First-principles data

MACE-MPA-0 (machine-learned potential) gives Hf substituting for Zr in Zr2Si (I4/mcm) (1 in 16) a substitution energy of 0.04 eV.

GGA-PBEsol gives Pt substituting for Co in hcp Co (P63/mmc) (1 in 36) a substitution energy of -0.10 eV.

r²SCAN predicts that a cobalt atom occupying a palladium lattice site in Heusler Pd2LiGe (1/16 substitution) has a substitution energy of 0.76 eV.

GGA-PBEsol gives a germanium atom occupying an antimony lattice site in ordered GaAs0.5Sb0.5 (P3m1) (1/9 substitution) a substitution energy of 0.38 eV.

GGA-PBE predicts that a bromine atom occupying a sulfur lattice site in rhombohedral Cr2S3 (1/18 substitution) (remark: doubtful: it includes the strain energy of another functional's geometry) has a substitution energy of 0.45 eV.

SevenNet-l3i5+D3(BJ) (machine-learned potential) gives an indium atom occupying a tin lattice site in SnZrBa2O6 (P4/mmm) (1/4 substitution) a substitution energy of 1.72 eV.

LDA predicts that an arsenic atom occupying a silicon lattice site (next to 4 Sn) in ordered Sn0.5Ge0.25Si0.25 (P3m1) (1/8 substitution) has a substitution energy of 0.10 eV.

MACE-MPA-0 (machine-learned potential) gives an antimony atom occupying a cadmium lattice site (next to 3 Se and 1 Te) in ordered CdSe0.5Te0.5 (R3m) (1/14 substitution) a substitution energy of 1.76 eV.

PW91 predicts that a gold atom occupying a palladium lattice site in pyrite-type PdSe2 (1/8 substitution) (remark: doubtful: it includes the strain energy of another functional's geometry) has a substitution energy of 1.00 eV.

r²SCAN predicts that an arsenic atom occupying a phosphorus lattice site (site 7 of 8) in Th3YP8 (Pm) (1/16 substitution) has a substitution energy of 0.03 eV.

GGA-PBE predicts that a lead atom occupying a magnesium lattice site (4-fold site) in Sn2ZnAuMg2 (R3m) (1/8 substitution) (remark: doubtful: it includes the strain energy of another functional's geometry) has a substitution energy of 1.07 eV.

GGA-PBEsol predicts that a tellurium atom occupying a selenium lattice site (4-fold site) in Ti3Se4 (P63/m) (1/16 substitution) has a substitution energy of 0.85 eV.

GGA-PBE gives a carbon atom occupying a nitrogen lattice site in δ′-Ti2N (1/10 substitution) a substitution energy of 1.90 eV.

optB86b-vdW gives Ga substituting for Ge (site 4 of 5) in SiGe7 (Amm2) (1 in 28) (remark: doubtful: it includes the strain energy of another functional's geometry) a substitution energy of 0.01 eV.

SevenNet-l3i5 (machine-learned potential) gives a phosphorus atom occupying a nitrogen lattice site in ZrHf2CN (R3m) (1/7 substitution) a substitution energy of 1.75 eV.

GGA-PBE predicts that Ag substituting for Ca in CaZn2Sb2 (P-3m1) (1 in 6) has a substitution energy of 2.81 eV.

GGA-PBE gives I substituting for Te in a sheet of TiPtSe3Te (1 in 6) (remark: doubtful: it includes the strain energy of another functional's geometry) a substitution energy of -0.04 eV.

GGA-PBEsol predicts that O substituting for C in Hf2CH (R-3m) (1 in 7) has a substitution energy of -2.95 eV.

PET-OMAD-S (machine-learned potential) gives an arsenic atom occupying a silicon lattice site (next to 1 Mo, 5 Si and 4 W) in MoW2Si6 (Fmmm) (1/18 substitution) a substitution energy of 1.06 eV.

MACE-MPA-0 (machine-learned potential) predicts that a phosphorus atom occupying a tellurium lattice site (site 2 of 6) in a sheet of InBi2SbTe6 (1/12 substitution) has a substitution energy of 0.92 eV.

GGA-PBEsol gives a silicon atom occupying an aluminum lattice site (site 1 of 3) in ordered Ga0.25Al0.75N (Pm) (1/12 substitution) a substitution energy of 2.64 eV.

WC predicts that a zinc atom occupying a silicon lattice site (site 2 of 4) in Pt3TiSi4 (Pm) (1/16 substitution) (remark: doubtful: it includes the strain energy of another functional's geometry) has a substitution energy of 0.55 eV.

r2SCAN+D3(BJ) gives a niobium atom occupying a tungsten lattice site in ordered W0.5Mo0.5SeTe (P3m1) (1/4 substitution) a substitution energy of -1.26 eV.

GGA-PBE predicts that a gallium atom occupying an aluminum lattice site (site 1 of 3) in Al6Zn (R-3m) (1/24 substitution) has a substitution energy of 0.12 eV.

SevenNet-l3i5 (machine-learned potential) predicts that a zirconium atom occupying a titanium lattice site (site 1 of 2) in Ti3LiS6 (P-3m1) (1/12 substitution) (remark: doubtful: it includes the strain energy of another functional's geometry) has a substitution energy of -0.34 eV.

r²SCAN gives an antimony atom occupying a selenium lattice site in ordered SnS1.5Se0.5 (P3m1) (1/4 substitution) (remark: doubtful: it includes the strain energy of another functional's geometry) a substitution energy of 1.88 eV.

GGA-PBE gives a vanadium atom occupying a tungsten lattice site in Mo2W2TaN5 (P-6m2) (1/8 substitution) a substitution energy of -2.57 eV.

PET-OMat-S+D3(BJ) (machine-learned potential) predicts that Sb substituting for Sn in ZrSnS3Se (P3m1) (1 in 4) has a substitution energy of 1.02 eV.

optB88-vdW predicts that an aluminum atom occupying a germanium lattice site (site 2 of 3) in ordered WGe0.75Si1.25 (Amm2) (1/6 substitution) (remark: doubtful: it includes the strain energy of another functional's geometry) has a substitution energy of -1.02 eV.

r²SCAN predicts that a gold atom occupying a rhodium lattice site in C16 RhZr2 (1/8 substitution) has a substitution energy of 0.44 eV.

MS2 gives a mercury atom occupying a boron lattice site in Na3BN2 (P21/c) (1/4 substitution) (remark: doubtful: it includes the strain energy of another functional's geometry) a substitution energy of 5.53 eV.

GGA-PBEsol gives a gallium atom occupying a tin lattice site in ordered Si0.5Ge0.25Sn0.25 (R3m) (1/7 substitution) (remark: doubtful) a substitution energy of -0.21 eV.